Computed values

When HfZr₄Se₅Te₅ (P3m1) (on the lattice of HfTi4Se5Te5) is calculated with HSE06 hybrid DFT, the theoretical band gap is 0.00 eV.
When Co₃RuAl₂ (Cm) (on the lattice of Co3NiAl2) is calculated with r2SCAN meta-GGA, the theoretical band gap is 0.00 eV.
We ran BEEF-vdW on Pd₈Ga₆SnGe (R3) (-0.5% biaxial strain in the (0001) plane) and found that its theoretical band gap is 0.00 eV.
We ran HSE06 hybrid DFT on Ag3PO4 (P-43n) and found that its theoretical band gap is 1.80 eV.
When V₃Hf₄Ga (Pmmm) is calculated with HSE06 hybrid DFT, the theoretical band gap is 0.00 eV.
When Ge4SeTe3 (Pmc21) (+3% biaxial strain in the (001) plane) is calculated with HSE03, the theoretical band gap is 0.74 eV.
We ran HSE06+D3 on PS₃F (Pc) and found that its theoretical band gap is 3.39 eV.
When RbTe (P6̄2m) is calculated with LC-ωPBE, the theoretical band gap is 6.04 eV.
When Ga2Al2NAs3 (P-4m2) is calculated with vdW-DF, the theoretical band gap is 0.62 eV.
We ran SCAN on Y₃GaSe₂ (Immm) (at 6 GPa) and found that its theoretical band gap is 0.00 eV.
When α-Zn₂V₂O₇ (C2/c) is calculated with HSE06 hybrid DFT, the theoretical band gap is 4.04 eV.
We ran DFT (PBEsol) on V (Im-3m) (-2% biaxial strain in the (111) plane) and found that its theoretical band gap is 0.00 eV. When unstrained V (Im-3m) is measured, the band gap is 0 eV (a metal, no gap).
We ran r2SCAN meta-GGA on Al2Pt (Cmc21) and found that its theoretical band gap is 0.00 eV. Experiment gives Al2Pt (Fm-3m) a band gap of 0 eV (a metal, no gap).
We ran TPSSh on beta-O (R-3m) (at 0.5 GPa) and found that its theoretical band gap is 3.12 eV.
When CdS (P42/mnm) is calculated with r2SCAN meta-GGA, the theoretical band gap is 1.69 eV. Experimentally, CdS (hexagonal, P63mc) has a band gap of 2.42 eV.
When Ti₃WAl₂ (P4/mmm) is calculated with HSE12s, the theoretical band gap is 0.00 eV.